Computed values

CaMgSi (Pnma, #62), +1.6% uniaxial strain parallel to [001] / PBE / lowest optical phonon frequency at Γ (imaginary shown as negative): 120.5 1/cm
C₂Si₂SnV (P3m1, #156) / PET-OMat-S (machine-learned potential) / lowest optical phonon frequency at Γ (imaginary shown as negative): 51.13 1/cm
CdMg₃S₆Zn₂ (P3m1, #156) / PBE / lowest optical phonon frequency at Γ (imaginary shown as negative): 31.20 1/cm / mean clamped-ion dielectric constant: 4.943 / directionally averaged long-wavelength refractive index: 2.223
BiO₁₄Sb₃Zr₄ (R3̄m, #166) / MACE-MPA-0+D3(BJ) (machine-learned potential) / lowest optical phonon frequency at Γ (imaginary shown as negative): -240.3 1/cm
AgBr₂Cu (P4̄m2, #115) / PBE+D3(BJ) / lowest optical phonon frequency at Γ (imaginary shown as negative): -52.67 1/cm
Nb2AsP (Cc) / MACE-MPA-0 (machine-learned potential) / lowest optical phonon frequency at Γ (imaginary shown as negative): 119.8 1/cm
ordered PtSi₀.₂₅Ge₀.₇₅ (Pm, #6) / MACE-MPA-0 (machine-learned potential) / lowest optical phonon frequency at Γ (imaginary shown as negative): 27.27 1/cm
CuPt-type In₀.₅Al₀.₅P / PBE / lowest optical phonon frequency at Γ (imaginary shown as negative): 78.45 1/cm
LuP₂Pt₄ (P4₂/mnm, #136) / SevenNet-l3i5 (machine-learned potential) / lowest optical phonon frequency at Γ (imaginary shown as negative): -55.49 1/cm
LaNaO₆Ti₂ (P4/mmm, #123) / SevenNet-0 (machine-learned potential) / lowest optical phonon frequency at Γ (imaginary shown as negative): -72.88 1/cm
AgMgNSr (F4̄3m, #216) / PBEsol / lowest optical phonon frequency at Γ (imaginary shown as negative): -193.3 1/cm
AlGaIn₂P₄ (Cm, #8), (001) plane strained biaxially by -2% / PBEsol / lowest optical phonon frequency at Γ (imaginary shown as negative): 51.22 1/cm
MgLi2 (Fd-3m) / rVV10 / lowest optical phonon frequency at Γ (imaginary shown as negative): 75.08 1/cm
AlAs₃In₂ (I4̄m2, #119), (110) plane strained biaxially by -2.4% / r²SCAN / lowest optical phonon frequency at Γ (imaginary shown as negative): 51.43 1/cm
N₅Sc₄Y (R3̄m, #166) / PBE / lowest optical phonon frequency at Γ (imaginary shown as negative): 110.0 1/cm
PtTe2 (P-3m1) / PBE / lowest optical phonon frequency at Γ (imaginary shown as negative): 102.0 1/cm
Ba₂O₆SnTi (Fm3̄m, #225) / PBEsol / lowest optical phonon frequency at Γ (imaginary shown as negative): 120.0 1/cm / mean clamped-ion dielectric constant: 5.312 / directionally averaged long-wavelength refractive index: 2.305 / double refraction (n_e − n_o): 0.000
Sn3Ge3N8 (Pm) / PET-OMat-S (machine-learned potential) (remark: doubtful: the cell isn't fully relaxed) / lowest optical phonon frequency at Γ (imaginary shown as negative): 18.11 1/cm
zinc-blende CdTe (F-43m), +1% biaxial strain in the (110) plane / PBEsol / lowest optical phonon frequency at Γ (imaginary shown as negative): 138.3 1/cm
AlCoNbRu (P4mm, #99), -1% uniaxial strain parallel to [001] / PBEsol / lowest optical phonon frequency at Γ (imaginary shown as negative): 162.5 1/cm
MoS₂Se₂W (P6̄m2, #187), (0001) plane strained biaxially by +0.5% / GFN1-xTB (tight binding) (remark: doubtful: it relaxed to a cell whose proportions differ from the given one's by over 8%) / lowest optical phonon frequency at Γ (imaginary shown as negative): 23.75 1/cm
Au3Cu (Pm-3m), +0.5% biaxial strain in the (001) plane / PET-OMat-S (machine-learned potential) / lowest optical phonon frequency at Γ (imaginary shown as negative): 74.54 1/cm
HfZrO4 (R-3m) / MACE-MPA-0 (machine-learned potential) / lowest optical phonon frequency at Γ (imaginary shown as negative): 91.02 1/cm
C, sheet, -1.2% biaxial strain in its plane / LDA / lowest optical phonon frequency at Γ (imaginary shown as negative): 828.9 1/cm
AlMo₂ (Fm3̄m, #225) / PET-OMat-S (machine-learned potential) / lowest optical phonon frequency at Γ (imaginary shown as negative): -88.80 1/cm
forsterite (Mg₂O₄Si), P = 6 GPa / PBEsol / lowest optical phonon frequency at Γ (imaginary shown as negative): 106.7 1/cm / mean clamped-ion dielectric constant: 2.873 / directionally averaged long-wavelength refractive index: 1.695; vs expt.: Mg2O4Si (forsterite, Pnma) at ambient pressure: refractive index = 1.63 (at 589 nm, single listed value)
GaIn₂P₂Sb (Imm2, #44) / PET-OMat-S (machine-learned potential) / lowest optical phonon frequency at Γ (imaginary shown as negative): 60.36 1/cm
wurtzite HgSe (P6₃mc, #186) / Stillinger-Weber (force field) / lowest optical phonon frequency at Γ (imaginary shown as negative): 45.45 1/cm
HfSnC2 (P3m1) / PET-OMat-S (machine-learned potential) / lowest optical phonon frequency at Γ (imaginary shown as negative): 40.97 1/cm
ZrAsBr, sheet, +4% biaxial strain in its plane / PET-MAD-S 1.6 (machine-learned potential) / lowest optical phonon frequency at Γ (imaginary shown as negative): 83.99 1/cm
WS2 (P63/mmc) / PET-OMat-S+D3(BJ) (machine-learned potential) / lowest optical phonon frequency at Γ (imaginary shown as negative): 22.89 1/cm
Hf2ZrTiO8 (C222), +1.5% biaxial strain in the (001) plane, other dimensions held / PET-MAD-S 1.6+D3(BJ) (machine-learned potential) / lowest optical phonon frequency at Γ (imaginary shown as negative): 102.5 1/cm